Calculated properties

| Compound | System | Method | Remark | Result |
|---|---|---|---|---|
| a single Mo adatom on Ru(0001) with Pd in a quarter of its top layer | - | DFT-PBEsol | not checked against measurements; the added element's arrangement is assumed | activation energy for adatom hopping along the easiest direction 1.517 eV |
| [CeCl₂(H₂O)₆]2+ in water | eight-coordinate square antiprism, spin singlet | B3LYP-D4/C-PCM with no outer waters | - | length of the O–H bond to the most positive H atom 0.971 Å; vibrational zero-point energy 386.1 kJ mol⁻¹; CN_Ce 8 |
| MoCl₄(a) → MoCl₃(a) + Cl(a) on the Mo(321) facet | - | r2SCAN+rVV10//rev-vdW-DF2 | the same calculation in rev-vdW-DF2 missed its lab check; it probably has a faster way to split; a reactant or product has no intact minimum; further bonds break past the saddle | Ea from the adsorbed reactant 0.05 eV; apparent activation barrier, referenced to the gas-phase reactant -6.16 eV |
| gas-phase reaction Ir(Me-amd)(CO)₂ + NH₃ → IrH(Me-amd)(NH₂)(CO)₂ | Me-amd: N,N'-dimethylacetamidinate | transition-state theory with Eckart tunneling on ωB97M-V//ωB97X-D3(BJ) | this method missed its lab check on rates; may be far slower at low pressure | log₁₀ of the rate coefficient in cm³ molecule⁻¹ s⁻¹ at 100 °C in the high-pressure limit -34.5; log₁₀ of the rate coefficient in cm³ molecule⁻¹ s⁻¹ at 200 °C in the high-pressure limit -30.2; log₁₀ of the rate coefficient in cm³ molecule⁻¹ s⁻¹ at 300 °C in the high-pressure limit -27.3; log₁₀ of the rate coefficient in cm³ molecule⁻¹ s⁻¹ at 400 °C in the high-pressure limit -25.2 |
| polar orthorhombic (Pca21) ZrO2 with Al on 6.25% of the cation sites, compensating vacancies on 1.56% of the O sites and uncompensated vacancies on 1.56% of the O sites | stress-free, one quasi-random Zr30Al2O62 cell, single domain, axis 1 the long one and 3 along the polarization as counted from fluorite | r2SCAN+rVV10 | not checked against measurements | C11 314 GPa; C22 374 GPa; C33 369 GPa; C23 124 GPa; C13 92 GPa; C12 126 GPa |
| monoclinic HfO2 | Tc on the Hf site, spin state with total moment 2 μB for defect charge +1 and 3 μB for defect charge 0 | DFT-HSE06 | the host also self-traps holes; such values missed their lab check | emission linewidth at 0 K for hole capture by the 0 charge state 0.47 eV |
| anatase TiO₂(001) hydroxylated to 4.7 terminal OH groups/nm² | C atom (in C4H12N, which has no bond to the surface; bonded to 2 H, N and C) of reacted BuNH2 (turned into C4H12N (with H from the slab, with no bond to the surface)), areal coverage of 0.78 per square nanometer | PBEsol ΔSCF on r2SCAN+rVV10 geometries | the real surface's full reconstruction is left out; other products may be lower | C 1s XPS binding energy referred to the vacuum level of the surface before adsorption and calibrated to a single measured peak 292.15 eV |
| coherent epitaxial Cu layer on an fcc Co(111) substrate | - | DFT-PBEsol | the same calculation in r2SCAN+rVV10 missed its lab check on wetting | energy change per atom on transferring metal from its unstrained bulk to monolayer 1 (negative when it wets) -0.13 eV; ΔE per atom for adding monolayer 2 from unstrained bulk metal -0.01 eV; ΔE per atom for adding monolayer 3 from unstrained bulk metal 0.01 eV; surface energy change Δγ at 1 ML, with the film metal referenced to its bulk -0.40 J m⁻²; monolayer binding energy per adatom, relative to atoms in vacuum, for the first ML (> 0 if bound) 4.21 eV; ΔE_bury per atom (first ML beneath one substrate layer) 0.45 eV |
| gas-phase dissociative ionization e⁻ + Nb(NtBu)Cl3 → NbCl3 + NtBu⁺ (rearranged) + 2 e⁻ | - | B2GP-PLYP-D3(BJ)//ωB97X-D3(BJ) | not checked against measurements; the double hybrid and the other functionals disagree | thermochemical onset at 0 K 12.14 eV |
| gaseous LaCl3(OH2)⁺ | doublet, cation of: aquatrichlorolanthanum | ωB97X-D3(BJ) | - | net Hirshfeld charge on the La atom 1.03 e; algebraically smallest Hirshfeld charge of an individual chlorine atom -0.24 e; max. Hirshfeld charge on one Cl atom -0.04 e; Hirshfeld charge on the aqua ligand 0.28 e; unpaired spin population on lanthanum from Hirshfeld analysis 0.01; lowest Hirshfeld spin population on a single Cl atom 0.00 |
| gaseous NbS⁺ | triplet, cation of: niobium monosulfide | PBE0-D3(BJ)//ωB97X-D3(BJ) | the singlet is spin-contaminated, so the true gap is probably about twice this | ΔE_elec(singlet − triplet) 0.33 eV |
| gaseous MoMe(CO)3 | name: tricarbonyl(methyl)molybdenum | ωB97M-V//ωB97X-D3(BJ) | not checked against measurements | first vertical ionization energy 7.78 eV; adiabatic ionization energy (AIE) 7.13 eV; vertical first electron affinity 2.33 eV; vertical photodetachment energy of the anion 3.06 eV |